Calculated properties

r²SCAN gives CaGeSeO6 in P312 a ΔHf of -1.73 eV atom⁻¹.

r²SCAN predicts that a neutral Ta-on-Co antisite in TiTaFeCo in F-43m (32-atom cell) (remark: doubtful) has a cell spin magnetic moment of 11.94 μB.

r²SCAN gives the monoclinic Rh-Au-Ga compound RhAuGa3(1 1 0) surface in C2/m (film thickness 4.4 Å) a near-Fermi-level density of states (DOS, window half-width ≈ 0.2 eV) of 0.358 states/eV per atom.

LDA predicts that the tetragonal Cs2GeF2Cl4(1 0 0) surface in I4/mmm (film thickness 7.0 Å) has an ionization energy of 6.84 eV.

LDA predicts that the (001) surface of RuAsTe in P21/c (14.7 Å film) (remark: doubtful: it includes the strain energy of another functional's geometry) has a γ_surf of 1.30 J m⁻².

r²SCAN predicts that a neutral P-on-Ga antisite (site 4 of 5) in Ga5AlP5As in P1 (24-atom cell) has a mean radial shift ⟨Δr⟩ of the defect's first neighbours (negative if inward) of -0.008 angstrom and a maximum host-atom displacement of 0.107 angstrom.

r2SCAN+D3(BJ)-ATM predicts that orthorhombic magnesium ruthenium oxide (MgRuO4) in Pnc2 has a near-Fermi-level density of states (DOS, window half-width ≈ 0.4 eV) of 0.621 states/eV per atom.

HSE predicts that the trigonal Ta-W-Mo compound Ta3W2Mo(11-20) surface in P3m1 (film thickness 9.1 Å) has a WF of 4.87 eV.

PBEsol+DMFT gives VPd6Au2 in C2/m a largest long-lived d-shell local moment in the paramagnetic state of 1.398 μB, a maximum instantaneous local moment of a d shell of 2.281 μB and a quasiparticle mass enhancement of 1.776.

SG4 gives a N-on-C substitution (next to 4 W) in trigonal W2TiSiC4 in P3m1 (1 out of 16) (remark: doubtful: it includes the strain energy of another functional's geometry) an energy of substitution of -1.29 eV.

SevenNet-l3i5 (machine-learned potential) gives rhombohedral scandium zirconium nitride (Sc3Zr2N4) in R-3m a K0 of 157 GPa.

GGA-PBEsol gives a 2D slab of monoclinic nickel tantalum sulfide (NiTa2S6) in C2/m (2L) a near-Fermi-level density of states (DOS, window half-width ≈ 0.2 eV) of 0.170 states/eV per atom.